Computed values

Crystal  Symmetry  System  Functional  Area fraction of {102} facets in the Wulff shape [%]
SnHgAs2  I-42d, tetragonal  face: (1 0 2)  r2SCAN+rVV10  0.0